Task: estimate the HISS result for Cs2Ac2Se3S (space group Pm).
Answer: theoretical bandgap energy 3.5 eV

Task: estimate the DFT-PBEsol result for Ag2In3Sn (space group Fmm2).
Answer: bulk modulus K 67 GPa

Q: What does hybrid DFT (HSE06) give for Na2S3 (space group Fdd2)?
A: The V/N is 27 Å³/atom.

Task: estimate the DFT (r2SCAN) result for Mg2C3 (space group C2/m).
Answer: V/N 11 Å³/atom

Task: estimate the hybrid DFT (HSE06) result for Bi2S2Te (space group I4/mmm).
Answer: lowest optical-branch frequency at the BZ center (negative for an imaginary mode) -64.02 1/cm

Q: What does CAM-B3LYP give for RbMgH2F (space group P4/mmm)?
A: The theoretical bandgap energy is 6.9 eV.

Task: estimate the hybrid DFT (HSE06) result for BeCdGe2As4 (space group I-4) (uniaxially strained by +1% along [001]).
Answer: lowest optical-branch frequency at the BZ center (negative for an imaginary mode) 73.27 1/cm

Task: estimate the DFT (LDA) result for MgPtPd2 (space group P4/mmm) (under biaxial strain of +2% in the (001) plane).
Answer: electronic density of states near the Fermi level (within about 0.2 eV) 0.957 states/eV per atom, average vF 3.747 10⁵ m/s, E_strained − E_unstrained 4.458 meV per atom and ⟨σ∥⟩ (tension positive) 2.389 GPa